Computed values

We ran HSE06 hybrid DFT on wurtzite ZnO with Li on 25% of the cation sites and Al on 25% of the cation sites (stress-free, one quasi-random Zn24Li12Al12O48 cell) (remark: this method missed its lab check) and found that its computed E<sub>gap</sub> (counting any defect levels) is 2.77 eV.